Simulation summary

SC16 GaAs (Pa-3, cubic), Sc_Ga defect, 1 in 16 by DFT-LDA (remark: doubtful: it includes the strain energy of another functional's geometry) → ΔE_sub -1.03 eV
wolframite-type InNbO4, Ir_Nb defect, 1 in 4 by r2SCAN meta-GGA → ΔE_sub 8.34 eV
Sc4AsS4 (I4/m, tetragonal), Ga_As defect, 1 in 4 by r2SCAN meta-GGA → ΔE_sub 2.51 eV
Ti7As2S2 (Imm2), Se substituting for S, 1 in 6 by r2SCAN meta-GGA → ΔE_sub 0.89 eV
Cd4HgSe2Te3 (Cm, monoclinic), As_Te defect (site 2 of 3), 1 in 9 by r2SCAN+D3(BJ)-ATM → ΔE_sub 1.06 eV
Ti5Se4 (I4/m, tetragonal), Mg_Ti defect (12-fold site), 1 in 15 by r2SCAN meta-GGA → ΔE_sub 1.26 eV
Hg2Zn2SeTe3 (Pm, monoclinic), P_Se defect (site 1 of 2), 1 in 4 by PET-MAD-S 1.6+D3(BJ) (machine-learned potential) → ΔE_sub 1.02 eV
Ba2PbB6O12 (R-3, rhombohedral), Sr_Ba defect, 1 in 4 by r2SCAN+rVV10 → ΔE_sub 0.13 eV
Au4In5Sn3 (Cm, monoclinic), Cd_In defect (site 3 of 5), 1 in 15 by r2SCAN meta-GGA → ΔE_sub -0.02 eV
LaMnAl3 (R-3m, rhombohedral), Co_Mn defect, 1 in 7 by SCAN+rVV10 (remark: doubtful: it includes the strain energy of another functional's geometry) → ΔE_sub -0.89 eV
Fe3Ni (I4/mmm, tetragonal), Au_Fe defect (site 1 of 2), 1 in 27 by r2SCAN meta-GGA → ΔE_sub 0.40 eV
V7Co (Im-3m, cubic), Mo_V defect (next to 8 V), 1 in 28 by PET-OMat-S (machine-learned potential) → ΔE_sub -0.13 eV
Si4CGe3 (P-4m2), P substituting for Ge (site 1 of 2), 1 in 12 by MACE-MPA-0 (machine-learned potential) → ΔE_sub -0.71 eV
fluorite-type PtAl2, Mo_Pt defect, 1 in 16 by HSE06 hybrid DFT → ΔE_sub 4.97 eV
CoNiCuSi (F-43m, cubic), Au_Co defect, 1 in 8 by r2SCAN meta-GGA (remark: doubtful) → ΔE_sub 1.08 eV
Bi2Si3O9 (P63/m), Hg substituting for Bi, 1 in 4 by rev-vdW-DF2 (remark: doubtful: it includes the strain energy of another functional's geometry) → ΔE_sub 4.70 eV
orthorhombic CaF2, Ba_Ca defect, 1 in 8 by r2SCAN meta-GGA → ΔE_sub 0.78 eV
BeZnGe2N4 (I-4, tetragonal), Ga_Ge defect (site 2 of 2), 1 in 10 by DFT (PBEsol) → ΔE_sub 1.18 eV
Hf5Zr3C8 (P3m1, trigonal), W_Zr defect (site 2 of 3), 1 in 9 by r2SCAN meta-GGA → ΔE_sub 2.15 eV
Ti2ZnSn (P4/mmm, tetragonal), Pb_Sn defect, 1 in 8 by SOGGA11 → ΔE_sub 0.74 eV
zinc-blende GaSb, Te_Sb defect, 1 in 16 by r2SCAN meta-GGA (remark: doubtful) → ΔE_sub 0.50 eV
KGaPo2 (I4/mcm, tetragonal), Pb_Ga defect, 1 in 8 by DFT (PBEsol) → ΔE_sub 0.40 eV
Sn3PtS3Se5 (P3m1, trigonal), Bi_Sn defect (site 2 of 3), 1 in 9 by SevenNet-l3i5 (machine-learned potential) (remark: doubtful: it includes the strain energy of another functional's geometry) → ΔE_sub 0.60 eV
Pt5SnP (P4/mmm, tetragonal), Ni_Pt defect (11-fold site), 1 in 20 by HSE06 hybrid DFT → ΔE_sub 0.14 eV
TiAl3-type Pd3In, Au_Pd defect (site 1 of 2), 1 in 24 by r2SCAN+rVV10 → ΔE_sub 0.08 eV
In4Ga2P5As (Cm, monoclinic), Se_P defect (site 2 of 5), 1 in 15 by PET-MAD-S 1.6 (machine-learned potential) → ΔE_sub -0.37 eV
Zr4CN3 (P4/mmm, tetragonal), B_C defect, 1 in 4 by DFT-LDA (remark: doubtful: it includes the strain energy of another functional's geometry) → ΔE_sub 0.92 eV
SrMg2Au (Cmcm, orthorhombic), La_Sr defect, 1 in 8 by DFT (PBEsol) → ΔE_sub -0.08 eV
MgSc2CSn (P2/m, monoclinic), Cd_Mg defect, 1 in 6 by r2SCAN meta-GGA → ΔE_sub 1.21 eV
LiCa3SbO6 (R-3c), Na substituting for Ca, 1 in 12 by PBEsol+D3 (remark: doubtful: it includes the strain energy of another functional's geometry) → ΔE_sub 4.77 eV
Sc2Ag3 (I4/mmm), Cd substituting for Ag (next to 9 Ag and 5 Sc), 1 in 15 by r2SCAN meta-GGA → ΔE_sub 0.07 eV
V3Mo5N8 (P-3m1, trigonal), As_N defect (next to 3 Mo and 3 V), 1 in 16 by r2SCAN meta-GGA → ΔE_sub 3.72 eV